DFT results

RhB2 (Pmmn, no. 59); TPSS; density of states within about 0.2 eV of the Fermi energy 0.474 states/eV per atom
WRu3CoSi5 (P4mm, no. 99), (001) in-plane biaxial strain of -2.4%; HSE12s; density of states within about 0.2 eV of the Fermi energy 0.351 states/eV per atom; E_strained − E_unstrained 25.46 meV per atom; ⟨σ_∥⟩ (tension positive) -14.08 GPa
ZrFe2Sn (Fm-3m); PBEsol; longitudinal wave velocity of the polycrystalline aggregate 6.024 km/s; transverse wave speed c_T in a polycrystalline solid 3.416 km/s; Debye temperature Θ_D from the average sound velocity 462.7 K
NiAs-type scandium monotelluride (P6_3/mmc, no. 194), strained +0.75% in shear between [1-100] and [11-20]; SevenNet-0 (machine-learned potential); E_strained − E_unstrained 0.066 meV per atom; σ_shear 0.109 GPa
Ta3W4 (R3m, no. 160); LDA; density of states within about 0.2 eV of the Fermi energy 0.563 states/eV per atom
Ag4Mg5Al (P4/mmm, no. 123); HSE06; calculated energy gap 0.00 eV
BAsH5Br (Cmc2_1, no. 36); HSE12; strong optical absorption onset E_onset at 10 μm⁻¹ 6.596 eV; spectral reflectance at 589 nm 7.130 %; index of refraction at 589 nm 1.729; absorption index k at 589 nm 0.000; index of refraction at 193 nm 2.291; absorption index k at 193 nm 0.026
TiMoS2Te2 (P-6m2, no. 187); r2SCAN+rVV10; density of states within about 0.2 eV of the Fermi energy 0.515 states/eV per atom